With PBE0-D3(BJ), we obtain for gaseous Ta(NtBu)F3 a dipole moment of 1.39 D, a HOMO energy of -7.77 eV, a computed HOMO-LUMO gap of 6.98 eV, a zero-point energy of 349.2 kJ/mol, a standard entropy at 298 K of 450 J/(mol K) and a harmonic wavenumber of the strongest infrared band of 674 cm-1. With ωB97X-V, we obtain for gaseous Ru(OSi(OH)3)(C2H5)(CO)2 a dipole moment of 2.37 D. With PBE0-D3(BJ), we obtain for gaseous ZrCpH3 a dipole moment of 1.53 D, a HOMO energy of -7.66 eV, a computed HOMO-LUMO gap of 6.00 eV, a zero-point energy of 267.6 kJ/mol, a standard entropy at 298 K of 350 J/(mol K) and a harmonic wavenumber of the strongest infrared band of 1614 cm-1. Calculations on gaseous Zr(OtBu) (name: (tert-butoxo)zirconium) with ωB97M-V without VV10//ωB97X-D3(BJ) yield a dipole moment of 1.55 D. Calculations on gaseous SiCl(OH) (name: chloro(hydroxo)silicon) with ωB97M-V without VV10//ωB97X-D3(BJ) yield a dipole moment of 0.77 D. Calculations on a neutral V atom interacting with a neutral Ni atom in vacuum (positive sign corresponds to δ+ on Ni, lowest electronic state obtained) with scalar-relativistic r2SCAN yield a dipole moment (1.8 Å apart) of -2.00 D and a dipole moment (2 Å apart) of -2.40 D. With scalar-relativistic r2SCAN, we obtain for a neutral N atom interacting with a neutral Sr atom in vacuum (positive sign corresponds to δ+ on Sr, lowest electronic state obtained) a dipole moment (0.15 Å apart) of 0.41 D, a dipole moment (0.2 Å apart) of 0.30 D, a dipole moment (0.25 Å apart) of -1.21 D, a dipole moment (0.3 Å apart) of 0.02 D, a dipole moment (0.35 Å apart) of 0.14 D and a dipole moment (0.4 Å apart) of -0.28 D. With ωB97M-V without VV10//ωB97X-D3(BJ), we obtain for gaseous Pb(OH) (name: hydroxolead) a dipole moment of 2.31 D.